According to r2SCAN, WSi2 (I4/mmm) (C11b structure, under a constant hydrostatic pressure of 4 GPa, in tension along [001], other stresses relaxed, stress and strain counted from the hydrostatic state) (remark: not checked against measurements; approximate; only a few wavevectors were tested) has a Cauchy stress at the first lattice instability (soft-phonon type) of 35.6 GPa and a tensile engineering strain at first instability of 9.6 %.